Simulation summary

Calculations on a 4-atom Mn cluster on bare GaAs(110) (lowest form found, unreacted with the surface) with r²SCAN+rVV10 (remark: this method missed its lab check; may include a change of the surface itself; an atom lies within the surface; includes a change of depth between the clusters; rests on an intact structure that is metastable against reacting with the surface; its magnetic state differs between methods) yield a ΔE for detaching one adatom to infinite separation on the surface of 0.28 eV. Calculations on Pt_6 on β-Si₃N₄(101̄0) (4.5 NH₂ nm⁻² and 4.5 NH nm⁻²) (lowest-energy isomer identified, without surface reaction) with r²SCAN+rVV10 (remark: this method missed its lab check; an atom lies within the surface; may include a change of the surface itself; a lower flat form between the capping groups may have been missed; rests on an intact structure that is metastable against reacting with the surface; the flat form isn't level) yield a ΔE for detaching one adatom to infinite separation on the surface of 2.25 eV.